rSCAN run on Tl3AsS3 (R3m), +2% biaxial strain in the (11-20) plane finished: hole mass (harmonic mean over directions) = 0.498 m_e